Computed values

[r2SCAN meta-GGA] Sr₃Ga₄Sn₄ in Immm: gallium 4s occupation number per atom = 1.2, mean energy of the filled gallium 4s states measured from the Fermi level = -7.20 eV, gallium 4p occupation number per atom = 2.5, mean energy of the filled gallium 4p states measured from the Fermi level = -3.45 eV, tin 5s occupation number per atom = 1.4, mean energy of the filled tin 5s states measured from the Fermi level = -7.70 eV
[r2SCAN meta-GGA] Pd₃PtB in Imma: palladium 4d occupation number per atom = 9.3, mean energy of the filled palladium 4d states measured from the Fermi level = -2.70 eV, platinum 5d occupation number per atom = 8.9, mean energy of the filled platinum 5d states measured from the Fermi level = -3.48 eV, boron 2p occupation number per atom = 2.3, mean energy of the filled boron 2p states measured from the Fermi level = -5.39 eV
[r2SCAN meta-GGA] YIrCuSi₂ in I4̄m2: silicon 3p occupation number per atom = 3.0, mean energy of the filled silicon 3p states measured from the Fermi level = -4.10 eV
[r2SCAN+U] LiV(SO4)2 in P1: vanadium 3d occupation number per atom = 3.0, mean energy of the filled vanadium 3d states measured from the valence band edge = -2.30 eV, sulfur 3p occupation number per atom = 1.2, mean energy of the filled sulfur 3p states measured from the valence band edge = -7.58 eV, oxygen 2p occupation number per atom = 4.9, mean energy of the filled oxygen 2p states measured from the valence band edge = -4.32 eV
[r2SCAN meta-GGA] Y2Pd3Pt3 in Pmmm: yttrium 4d occupation number per atom = 2.1, mean energy of the filled yttrium 4d states measured from the Fermi level = -3.04 eV, palladium 4d occupation number per atom = 9.3, mean energy of the filled palladium 4d states measured from the Fermi level = -2.64 eV, platinum 5d occupation number per atom = 9.0, mean energy of the filled platinum 5d states measured from the Fermi level = -2.81 eV
[r2SCAN meta-GGA] CaScAl in P6₃/mmc: scandium 3d occupation number per atom = 1.8, mean energy of the filled scandium 3d states measured from the Fermi level = -1.05 eV, aluminum 3p occupation number per atom = 3.2, mean energy of the filled aluminum 3p states measured from the Fermi level = -1.35 eV
[r2SCAN+rVV10] MgZnSe₂ in Pnma: zinc 3d occupation number per atom = 10, mean energy of the filled zinc 3d states measured from the valence band edge = -6.02 eV, selenium 4p occupation number per atom = 5.3, mean energy of the filled selenium 4p states measured from the valence band edge = -1.80 eV
[r2SCAN meta-GGA] LaBi2RuO8 in Cmmm: bismuth 6p occupation number per atom = 1.3, mean energy of the filled bismuth 6p states measured from the Fermi level = -4.33 eV, ruthenium 4d occupation number per atom = 5.4, mean energy of the filled ruthenium 4d states measured from the Fermi level = -5.17 eV, oxygen 2p occupation number per atom = 4.8, mean energy of the filled oxygen 2p states measured from the Fermi level = -3.15 eV
[r2SCAN meta-GGA] K₂CuH₂F₈ in P2₁/c: fluorine 2p occupation number per atom = 5.6, mean energy of the filled fluorine 2p states measured from the valence band edge = -1.88 eV
[r2SCAN+U] Co(VO)₂(PO₄)₂·4H₂O in P1̄: cobalt 3d occupation number per atom = 7.1, mean energy of the filled cobalt 3d states measured from the valence band edge = -2.77 eV, vanadium 3d occupation number per atom = 3.0, mean energy of the filled vanadium 3d states measured from the valence band edge = -3.43 eV, hydrogen 1s occupation number per atom = 0.4, mean energy of the filled hydrogen 1s states measured from the valence band edge = -8.19 eV
[r2SCAN meta-GGA] Dy2S3 in Pnma: dysprosium 5d occupation number per atom = 1.8, sulfur 3p occupation number per atom = 4.7, mean energy of the filled sulfur 3p states measured from the valence band edge = -2.36 eV
[r2SCAN+U] Zn₂FeV₃O₈ in R3̄m: oxygen 2p occupation number per atom = 5.2, mean energy of the filled oxygen 2p states measured from the valence band edge = -4.72 eV
[r2SCAN meta-GGA] LaPaGe2O8 in I-4m2: lanthanum 5d occupation number per atom = 1.1, mean energy of the filled lanthanum 5d states measured from the valence band edge = -2.45 eV, lanthanum 4f occupation number per atom = 0.2, mean energy of the filled lanthanum 4f states measured from the valence band edge = -1.52 eV, protactinium 6d occupation number per atom = 1.5, mean energy of the filled protactinium 6d states measured from the valence band edge = -3.08 eV
[r2SCAN meta-GGA] TaPt₈Ga₂ in C2/m: tantalum 5d occupation number per atom = 3.7, mean energy of the filled tantalum 5d states measured from the Fermi level = -3.66 eV, platinum 5d occupation number per atom = 9.0, mean energy of the filled platinum 5d states measured from the Fermi level = -3.44 eV, gallium 4s occupation number per atom = 1.1, mean energy of the filled gallium 4s states measured from the Fermi level = -7.62 eV
[r2SCAN+U] huntite-type GdCr₃(BO₃)₄: boron 2p occupation number per atom = 1.0, mean energy of the filled boron 2p states measured from the valence band edge = -5.57 eV, oxygen 2p occupation number per atom = 5.0, mean energy of the filled oxygen 2p states measured from the valence band edge = -3.92 eV
[r2SCAN meta-GGA] BaAlH4I in C2/m: iodine 5p occupation number per atom = 5.7, mean energy of the filled iodine 5p states measured from the valence band edge = -0.85 eV